Formula	Space group	Case	Method	DOS near EF (about ±0.4 eV) [states/eV per atom]
Ni2In3 intermetallic	P-3m1	substitutional Sc on the Ni site, x_Sc = 5.56%	PBEsol	0.362
orthorhombic CuSrO2	-	substitutional F on the O site (3-fold site), on 1 of 16 sublattice sites	HSE06	0.153
Zr8IrPt15Ag8 intermetallic	I-4m2	-	PBEsol	0.364
1T-ZrTe2	P-3m1	substitutional Sb on the Zr site, on 1 of 9 sublattice sites	optB88-vdW	0.299